According to r²SCAN+rVV10, a bilayer of WSSe (S-W-Se from the bottom) sliding from AbA BaB to AbA CbC stacking (atomic planes listed from the bottom, A/B/C for anions and a/b/c for cations) (remark: not checked against measurements) has a sliding barrier (out of AbA CbC stacking) of 4.02 meV per unit cell and a peak interlayer shear stress (out of AbA BaB stacking) of 565 MPa.
According to optB86b-vdW, the AcBbA BcCaB → AcBbA CaAbC sliding pathway of bilayer α-In2Se3 with its four-coordinate sides face to face (under -1% biaxial strain, stacking listed bottom to top, anions in uppercase) (remark: not checked against measurements; a layer's own planes slip at some shifts, so it may keep its form only by symmetry; sensitive to the choice of valence shells; a change to the β form may be easier than sliding) has a sliding barrier of 19.45 meV per unit cell and a sliding barrier per area of 1.399 meV/Å².